DFT results

Compound; Space group; Case; Theory; Mean distance to the nearest neighbour [Å]; Distance between the film's outermost nuclei [Å]; Shortest distance between two atoms [Å]
GaAlSb2; P3m1, trigonal; (11-20) facet, 8.8 Å film; DFT-PBE; 2.668; 7.130; 2.649